When Zr11Al7 [P-31m] is calculated with PBEsol, the volume is 19.6 Å^3/atom.
When Mg4VO5 [P63/mmc] is calculated with r2SCAN+U, the volume is 9.4 Å^3/atom.